Calculated properties

Q: What does DFT-PBEsol give for NaLaPb2O6 (Amm2, #38)?
A: The average volume per atom is 15.1 Å³/atom.

Q: What does DFT-PBEsol give for InB2N3 (Cmc2_1, #36) (-0.75% isotropic strain within the (100) plane)?
A: The average volume per atom is 8.2 Å³/atom.